DFT results

Formula	Space group	System	Method	Remark	Result
V₃W₃Ge₂	R32	(101̄0) surface, 7.9 Å film	HSE06	-	computed energy gap 0.00 eV
cation-ordered rock-salt Li₃NbO₄	-	Mn on the Li site, 1 in 12	GW (G₀W₀@r2SCAN)	doubtful	computed widest gap in the density of states around E_F 1.865 eV